Computed values

compound & symmetry & system & theory & remark & Ta self-force constant (same in all directions) [eV/Å²] \\
\hline
zincblende AsGa & F-43m & tantalum-on-gallium substitution, net charge +2 e & HSE06 & from a small supercell, whose images affect the defect strongly & 17.4 \\